Crystal  Symmetry  System  Theory  DOS near E_F (about ±0.4 eV) [states/eV per atom]
AgCu9  Cmmm  neutral Ag vacancy, 50-atom cell  DFT (LDA)  0.285